Bi2In2S5O (P1) / r2SCAN meta-GGA / lowest optical phonon at the zone centre (negative if imaginary): 44.41 cm⁻¹ / mean electronic relative permittivity: 8.898 / long-wavelength refractive index (mean over directions): 2.983
La2CuO2 (I4/mmm, #139) / SevenNet-l3i5 (machine-learned potential) / lowest optical phonon at the zone centre (negative if imaginary): 42.29 cm⁻¹
ordered In0.6Al0.4P0.4Sb0.6 (R3m, #160), +3% strain applied along the [1-100] axis / r2SCAN meta-GGA / lowest optical phonon at the zone centre (negative if imaginary): 28.00 cm⁻¹
germanium diphosphide (Pa-3, #205), 8 GPa / MACE-MPA-0 (machine-learned potential) / lowest optical phonon at the zone centre (negative if imaginary): 100.4 cm⁻¹